Simulation summary

Crystal, Space group, Functional, Formation energy from the elements [eV per atom]
orthorhombic LuScPd, Pnma, r2SCAN meta-GGA, -0.67